Ba2CaC6O6N6 (R-3), neutral Ca vacancy, Ca-rich
functional: r2SCAN
unrelaxed formation energy: 11.57 eV
change of net moment: 2 μB

ordered In₀.₇₅Ga₀.₂₅N (Cm), neutral point defect V_N, site 2a at 0.43 0 0.1, N-rich
functional: r2SCAN
unrelaxed formation energy: 0.55 eV

CdGaSbS (R3m), neutral point defect V_Sb, Sb-rich
functional: r2SCAN+rVV10
unrelaxed formation energy: 3.79 eV

AlGeP (P3m1), neutral P vacancy, site 1c at 2/3 1/3 0.41, P-rich
functional: r2SCAN
unrelaxed formation energy: 4.39 eV
change of net moment: 1 μB

Zn₄OS₃ (P-43m), neutral point defect V_O, O-rich
functional: r2SCAN
unrelaxed formation energy: 4.66 eV
change of net moment: 0.0 μB

CdAl4Sb4S (R3m), neutral Cd vacancy, Cd-rich
functional: r2SCAN+rVV10
unrelaxed formation energy: 2.39 eV

PdSbSe (P213), neutral Sb vacancy, Sb-rich
functional: r2SCAN
unrelaxed formation energy: 2.03 eV
change of net moment: 0.0 μB

Sc₆IrTe₂ (P-62m), neutral point defect V_Sc, site 3f at 0.39 0 0, Sc-rich
functional: r2SCAN
unrelaxed formation energy: 1.51 eV

β-bismuth tetratitanate, neutral point defect V_Bi, Bi-rich
functional: r2SCAN
unrelaxed formation energy: 8.64 eV
change of net moment: 1 μB

gamma-Si3N4 (Fd-3m), neutral N vacancy, N-rich
functional: r2SCAN
unrelaxed formation energy: 5.91 eV
change of net moment: 1 μB

La₃TaO₇ (P-1), neutral point defect V_La, site 2i at 0.25 0.47 0.39, La-rich
functional: r2SCAN
unrelaxed formation energy: 14.98 eV
change of net moment: 1 μB

Ta₃Sn (Pm-3n), neutral point defect V_Ta, Ta-rich
functional: r2SCAN
unrelaxed formation energy: 2.44 eV
change of net moment: 0.0 μB

Sc₂Rh₅SiB₂ (P4/mbm), neutral point defect V_Rh, site 2c at 0 0.5 0.5, Rh-rich
functional: r2SCAN
unrelaxed formation energy: 2.80 eV
change of net moment: 0.0 μB

Zr4Co4Si7 (I4/mmm), neutral Zr vacancy, site 8i at 0.2 0 0, Zr-rich
functional: r2SCAN
unrelaxed formation energy: 4.00 eV
change of net moment: 0.0 μB

Ca₂PO₃N (Pnma), neutral point defect V_P, P-rich
functional: r2SCAN
unrelaxed formation energy: 14.89 eV
change of net moment: 1 μB

Ta₂AlC MAX phase (P6₃/mmc), neutral point defect V_Ta, Ta-rich
functional: r2SCAN
unrelaxed formation energy: 3.71 eV
change of net moment: 0.0 μB

Ca2MgO3 (P-3m1), neutral O vacancy, site 2d at 1/3 2/3 0.85, O-rich
functional: r2SCAN
unrelaxed formation energy: 7.21 eV
change of net moment: 0.0 μB

Co₅GaAl₂B₂ (P4/mbm), neutral point defect V_Ga, Ga-rich
functional: r2SCAN
unrelaxed formation energy: 2.25 eV
change of net moment: 0.0 μB

BaBi2Mo4O16 (C2/c), neutral Mo vacancy, site 8f at 0.0 0.26 0.85, Mo-rich
functional: r2SCAN
unrelaxed formation energy: 17.27 eV
change of net moment: 2 μB

barium titanium selenide (BaTiSe₃) (P6₃/mmc), neutral point defect V_Ba, Ba-rich
functional: r2SCAN+rVV10
remark: Another defect let the crystal relax to a form that is 11 meV per atom lower, so the crystal is unstable at 0 K, and these numbers are for the undistorted form
unrelaxed formation energy: 6.63 eV
change of net moment: 0.0 μB

Ti₆C₅ (C2/m), neutral point defect V_C, site 4h at 0 0.17 0.5, C-rich
functional: r2SCAN
unrelaxed formation energy: 2.35 eV
change of net moment: 0.0 μB

ordered Hf₀.₂₅Ti₀.₇₅O₂ (P-1), neutral point defect V_O, site 2i at 0.44 0.14 0.59, O-rich
functional: r2SCAN
unrelaxed formation energy: 5.31 eV
change of net moment: 0.0 μB

Ti₃Si (P4₂/n), neutral point defect V_Ti, site 8g at 0.03 0.57 0.25, Ti-rich
functional: r2SCAN
unrelaxed formation energy: 3.09 eV
change of net moment: 2.2 μB

Sm₃DyHo₄ (Pmn2₁), neutral point defect V_Sm, site 2a at 0 0.13 0, Sm-rich
functional: r2SCAN
unrelaxed formation energy: 2.11 eV
change of net moment without 4f moments: -2.3 μB